Formula	Symmetry	Case	Theory	Remark	Result
W6Cr7	R-3m	(10-11) surface, 8.2 Å film	DFT-r2SCAN	doubtful	near-Fermi-level density of states (DOS, window half-width ≈ 0.2 eV) 1.048 states/eV per atom
MoNi	P4/mmm	-	vdW-DF-cx	-	near-Fermi-level density of states (DOS, window half-width ≈ 0.2 eV) 1.112 states/eV per atom; Fermi velocity averaged over the Fermi surface 3.780 10⁵ m/s